Ti3CoRh2 (P4/mmm) by LDA (VWN) (remark: doubtful) → magnetization M 0.0 μ_B/atom
Heusler TiFe2Ga by DFT-PBEsol → magnetization M 0.2 μ_B/atom
Gd4Pd3PtBi4 (P-43m) by DFT-HSE06 → magnetization M 2.3 μ_B/atom
Nb2FeMn (Fm-3m) by DFT-PBEsol → magnetization M 0.2 μ_B/atom